Within r2SCAN on r2SCAN+rVV10 geometries, the reaction Si-N + H2S → Si-SH + H-N of one molecule with one Si-N bond in Si2N2O with an amorphous structure (at one 1.87 Å bond picked for a low transition state and for a low product, with the attacked Si bonded to 1 O and 3 N, and the leaving N to 3 Si at angles of 89° and 153° to the bond) (remark: barely checked against measurements; a learned potential made the glass; probably about 0.2 eV too low, to judge by coupled cluster on molecules; a higher saddle may lie on the way) is found to have a relative TS energy ΔE_TS (w.r.t. the gas-phase reactant and guest-free glass) of 1.89 eV and an E_TS − E(lowest state of the molecule beside the bond) of 1.07 eV.
Within HSE06-D3(BJ)//r2SCAN+rVV10 with a ωB97M-V cluster correction, the etch step (*O)SiF3 + HCl(g) + NH3(g) → *OH + NH3(g) + SiClF3(g) (HCl breaking the last Si-O back bond, with NH3 as the proton's relay; once the site has reacted with 2 HF) on α-cristobalite SiO2(101) at a single-silanol coverage of 4.9 groups/nm² (1.63 nm² cell) (remark: r2SCAN+rVV10 missed its lab check on barriers; a higher saddle may lie on the way; the saddle covers only a later part of the step) is found to have an E(TS) − E(separated reactants) of -0.31 eV.
Within PBE0-D3(BJ) on r2SCAN+rVV10 geometries, the reaction Si-C + HCl → Si-Cl + H-C of one molecule with one Si-C bond in a-SiC:H with 42 at.% H (modeled as Si40C44H60) (at one 1.92 Å bond picked as typical, with the attacked Si bonded to 4 C, and the leaving C to 2 H and 2 Si at angles of 103°, 109° and 120° to the bond) (remark: barely checked against measurements; the glass is a bond-switching model; probably about 0.2 eV too low, to judge by coupled cluster on molecules) is found to have a relative TS energy ΔE_TS (w.r.t. the gas-phase reactant and guest-free glass) of 2.62 eV and an E_TS − E(lowest state of the molecule beside the bond) of 0.47 eV.